Computed values

| Compound | Symmetry | System | Theory | Remark | Result | expt. |
|---|---|---|---|---|---|---|
| BiSb7 | R3m | - | DFT (PBE) | - | minimum optical phonon frequency ω_min at the Γ point (imaginary modes negative) 37.78 cm-1 | - |
| In4PAs3 | P3m1 | - | SevenNet-0 (machine-learned potential) | - | minimum optical phonon frequency ω_min at the Γ point (imaginary modes negative) 34.32 cm-1 | - |
| CuPt-ordered GaAlAs2 | - | +3% [1-100] uniaxial strain, lateral dimensions fixed | GFN1-xTB (tight binding) | - | minimum optical phonon frequency ω_min at the Γ point (imaginary modes negative) 45.45 cm-1 | - |
| In2GaAlO6 | P-6m2 | +1% biaxial strain parallel to (11-20) | DFT (PBEsol) | - | minimum optical phonon frequency ω_min at the Γ point (imaginary modes negative) 85.05 cm-1; mean clamped-ion dielectric constant 4.273; orientationally averaged refractive index in the long-wavelength limit 2.067 | - |
| CuNiAl3 | P3m1 | - | EAM (force field) | - | minimum optical phonon frequency ω_min at the Γ point (imaginary modes negative) 108.3 cm-1 | - |
| Sr2YSbO6 | I4/m | - | MACE-MPA-0 (machine-learned potential) | - | minimum optical phonon frequency ω_min at the Γ point (imaginary modes negative) -87.88 cm-1 | - |
| In2SbAs | P-4m2 | +3% uniaxial strain parallel to [001] | MACE-MPA-0 (machine-learned potential) | - | minimum optical phonon frequency ω_min at the Γ point (imaginary modes negative) 39.00 cm-1 | - |
| LiZn2 | P6/mmm | - | PBE+D3(BJ) | - | minimum optical phonon frequency ω_min at the Γ point (imaginary modes negative) -131.8 cm-1 | - |
| C15 MgZn2 | - | - | DFT (PBE) | - | minimum optical phonon frequency ω_min at the Γ point (imaginary modes negative) 70.60 cm-1 | - |
| RbKAl2Br8 | Cmmm | - | DFT (PBEsol) | - | minimum optical phonon frequency ω_min at the Γ point (imaginary modes negative) -39.35 cm-1; mean clamped-ion dielectric constant 3.580; orientationally averaged refractive index in the long-wavelength limit 1.892 | - |
| Na2CdGe | F-43m | - | r2SCAN+SOC | - | minimum optical phonon frequency ω_min at the Γ point (imaginary modes negative) 110.1 cm-1 | - |
| CdTiCl6 | - | two-dimensional crystal | RPBE | - | minimum optical phonon frequency ω_min at the Γ point (imaginary modes negative) 38.96 cm-1 | - |
| Zr2SiN4 | Fd-3m | - | MACE-MPA-0 (machine-learned potential) | - | minimum optical phonon frequency ω_min at the Γ point (imaginary modes negative) -47.27 cm-1 | - |
| Na3BiO4 | Cmmm | -2.4% biaxial strain parallel to (001) | DFT (PBEsol) | - | minimum optical phonon frequency ω_min at the Γ point (imaginary modes negative) 82.91 cm-1 | - |
| InCl | Cmcm | -2.4% uniaxial strain parallel to [010] | DFT (PBEsol) | - | minimum optical phonon frequency ω_min at the Γ point (imaginary modes negative) 23.62 cm-1 | - |
| nickeline (NiAs) | P6_3/mmc | - | DFT (PBEsol) | - | minimum optical phonon frequency ω_min at the Γ point (imaginary modes negative) 116.3 cm-1 | - |
| NaPt2 | Fd-3m | cell parameters taken from CaPt2 | DFT (PBE) | - | minimum optical phonon frequency ω_min at the Γ point (imaginary modes negative) 75.90 cm-1 | - |
| Mg3ZnO4 | Cmmm | -2% biaxial strain parallel to (001) | MACE-MPA-0 (machine-learned potential) | - | minimum optical phonon frequency ω_min at the Γ point (imaginary modes negative) 149.4 cm-1 | - |
| 2H-WS2 | P63/mmc | -2.25% uniaxial strain along [11-20], other dimensions held | GFN1-xTB (tight binding) | doubtful: it relaxed to a cell whose proportions differ from the given one's by over 8% | minimum optical phonon frequency ω_min at the Γ point (imaginary modes negative) 23.40 cm-1 | - |
| Cd2SeTe | R3m | - | CHGNet 0.3.0 (machine-learned potential) | - | minimum optical phonon frequency ω_min at the Γ point (imaginary modes negative) 13.95 cm-1 | - |
| Ta2O5 | Cmmm | +1% biaxial strain parallel to (100) | DFT (PBE) | - | minimum optical phonon frequency ω_min at the Γ point (imaginary modes negative) -132.4 cm-1; mean clamped-ion dielectric constant 5.488; orientationally averaged refractive index in the long-wavelength limit 2.343 | unstrained Ta2O5 (phase not stated): electronic permittivity 4.84 (from refractive index squared), refractive index 2.28 (at 400 nm) |
| TaAl5C4Si2 | P-3m1 | - | PET-OMat-S (machine-learned potential) | - | minimum optical phonon frequency ω_min at the Γ point (imaginary modes negative) 34.81 cm-1 | - |
| BaTiO3 | Pm-3m | cell parameters taken from SrTiO3 | DFT (PBEsol) | - | minimum optical phonon frequency ω_min at the Γ point (imaginary modes negative) 101.4 cm-1; mean clamped-ion dielectric constant 6.701 | unstrained BaTiO3 (P4mm): electronic permittivity 5.8 (from n squared) |
| Ge3Sn | Cmmm | - | MACE-MPA-0 (machine-learned potential) | - | minimum optical phonon frequency ω_min at the Γ point (imaginary modes negative) 30.45 cm-1 | - |